DFT results

- Si vacancy near the SiO2/4H-SiC interface, with SiO2 on both polar faces, in 4H-SiC, 6.4 Å from C-face SiO2/4H-SiC(000-1) interface 2, site coordinated by 4 C: HSE06 (remark: one site in one model; a metastable level; the defect moves or rebonds away from this site; a broken-symmetry spin state; this method missed its lab check) thermodynamic transition level ε(+1/0) relative to the 4H-SiC valence band maximum 2.11 eV, +1/0 defect level measured down from the conduction-band bottom of 4H-SiC 1.03 eV, ε(+1/0) − E_VBM, a-SiO2 4.56 eV, thermodynamic transition level (+1/0), energy below the conduction band minimum of amorphous SiO2 2.92 eV, thermodynamic transition level ε(0/-1) relative to the 4H-SiC valence band maximum 2.09 eV, 0/-1 defect level measured down from the conduction-band bottom of 4H-SiC 1.05 eV